Computed values

[r²SCAN+rVV10//rev-vdW-DF2] decomposition of CH3CH2OH* to CH3CHOH* + H* over Rh(111) in the presence of coadsorbed cyclopentadienyl (Cp) at 1.9 nm⁻², 1.57 nm² surface supercell (remark: the same calculation in rev-vdW-DF2 missed its lab check on clean surfaces' barriers; the slab's lower magnetic state isn't used): reaction barrier measured from the adsorbed reactant = 0.65 eV, reverse barrier referenced to the products adsorbed separately = 0.85 eV
[rev-vdW-DF2] CH3OH* → CH3O* + H* on Ru(0001) already carrying 11.8 × 10¹⁴ F adatoms/cm², 1.02 nm² surface supercell (remark: this method missed its lab check on clean surfaces' barriers; the barrier may be too high, as the path starts above the reactants' lowest state): reaction barrier measured from the adsorbed reactant = 2.03 eV, reverse barrier referenced to the products adsorbed separately = 1.17 eV, transition-state energy relative to the gas-phase reactant = 0.59 eV, E_TS(covered) − E_TS(clean), both relative to the gas phase = 0.61 eV